{"compound": "the reactant complex of the gas-phase oxygen transfer Ir(hfac)(CO) + N2O → IrO(hfac)(CO) + N2", "system": "singlet; hfac: hexafluoroacetylacetonate", "method": "PW6B95-D3(BJ)//ωB97X-D3(BJ)", "remark": "not checked against measurements; strong spin-orbit coupling is left out", "enthalpy minus the summed enthalpies of the isolated reactants, all at 298 K [kJ mol⁻¹]": -141.5}
{"compound": "post-reaction complex of the gas-phase protolysis RuHF₄ + H₂ → RuH₂F₃ + HF", "system": "2S + 1 = 4", "method": "ωB97M-V//ωB97X-D3(BJ) (ωB97X-V for some structures)", "remark": "not checked against measurements", "enthalpy minus the summed enthalpies of the isolated reactants, all at 298 K [kJ mol⁻¹]": 80.5}
{"compound": "encounter complex for gas-phase conversion of PtCl₂(CO)₂ and Al(C₂H₅)₃ into Pt(C₂H₅)Cl(CO)₂ and Al(C₂H₅)₂Cl by ligand exchange", "system": "spin-zero state", "method": "ωB97M-V//ωB97X-D3(BJ)", "remark": "not checked against measurements", "enthalpy minus the summed enthalpies of the isolated reactants, all at 298 K [kJ mol⁻¹]": -56.6}
{"compound": "ligand-exchange intermediate for ScBr₃(g) + BCl₃(g) → ScBr₂Cl(g) + BBrCl₂(g)", "system": "spin singlet, original and newly formed bonds coexisting", "method": "PBE0-D3(BJ)//ωB97X-D3(BJ)", "remark": "not checked against measurements", "enthalpy minus the summed enthalpies of the isolated reactants, all at 298 K [kJ mol⁻¹]": -55.9}
{"compound": "pre-reaction complex of the gas-phase protolysis ScBr₃ + CH₃CH₂OH → Sc(CH₃CH₂O)Br₂ + HBr", "system": "spin-zero state", "method": "r2SCAN-D4//ωB97X-D3(BJ)", "remark": "not checked against measurements", "enthalpy minus the summed enthalpies of the isolated reactants, all at 298 K [kJ mol⁻¹]": -144.7}
{"compound": "complex of HfH₃Cl with SiH₃Cl formed when HfH₂Cl₂ and SiH₄ exchange ligands in the gas phase", "system": "spin-zero state", "method": "ωB97M-V//ωB97X-D3(BJ)", "remark": "not checked against measurements", "enthalpy minus the summed enthalpies of the isolated reactants, all at 298 K [kJ mol⁻¹]": 100.7}
{"compound": "an intermediate of the gas-phase ligand exchange Ni(dmap)2 + AlH3 → NiH(dmap) + AlH2(dmap)", "system": "singlet, with both the old and the new bonds, off the path; dmap: 1-dimethylamino-2-propoxide", "method": "ωB97M-V//ωB97X-D3(BJ)", "remark": "not checked against measurements; spin-contaminated", "enthalpy minus the summed enthalpies of the isolated reactants, all at 298 K [kJ mol⁻¹]": -164.8}
{"compound": "the reactant complex of the gas-phase protolysis RuClF4 + HCl → RuCl2F3 + HF", "system": "quartet", "method": "PW6B95-D3(BJ)//ωB97X-D3(BJ)", "remark": "not checked against measurements", "enthalpy minus the summed enthalpies of the isolated reactants, all at 298 K [kJ mol⁻¹]": -49.6}
{"compound": "the product complex of the gas-phase abstraction MoH2(EtCp)2 + H → MoH(EtCp)2 + H2", "system": "doublet", "method": "r2SCAN-D4//ωB97X-D3(BJ)", "remark": "not checked against measurements", "enthalpy minus the summed enthalpies of the isolated reactants, all at 298 K [kJ mol⁻¹]": -149.9}
{"compound": "product complex of the gas-phase ligand exchange ReCl5 + SiH3N(CH3)2 → Re(N(CH3)2)Cl4 + SiH3Cl", "system": "triplet spin state", "method": "PBE0-D3(BJ)//ωB97X-D3(BJ)", "remark": "not checked against measurements; strong spin-orbit coupling is left out", "enthalpy minus the summed enthalpies of the isolated reactants, all at 298 K [kJ mol⁻¹]": -120.0}
{"compound": "reactant complex of the gas-phase protolysis NiH(tmeda)Cl + H2 → NiH2(tmeda) + HCl", "system": "triplet; tmeda: tetramethylethylenediamine", "method": "PW6B95-D3(BJ)//ωB97X-D3(BJ)", "remark": "not checked against measurements; a ground state's spin is unsure", "enthalpy minus the summed enthalpies of the isolated reactants, all at 298 K [kJ mol⁻¹]": -1.8}
{"compound": "the product complex of the gas-phase abstraction Pt(CH3)3Cp + F → Pt(CH2)(CH3)2Cp + HF", "system": "doublet", "method": "PW6B95-D3(BJ)//ωB97X-D3(BJ)", "remark": "not checked against measurements", "enthalpy minus the summed enthalpies of the isolated reactants, all at 298 K [kJ mol⁻¹]": -177.5}